DFT results

Formula	System	Method	Remark	Infrared intensity (per cell, field normal to the surface) [km/mol]
α-cristobalite SiO2(101) with 4.9 single silanols per nm²	band of the antisymmetric Si-O stretch of O bonded to two Si (one mode per cell) at the reacting site before the step O-SiMe3* + HfCl4 → O-HfCl3* + SiMe3Cl (earlier: SiMe3(NMe2) binds at O-H and loses NMe2 as HNMe2), 1.6 nm² cell	rev-vdW-DF2	not checked against measurements	340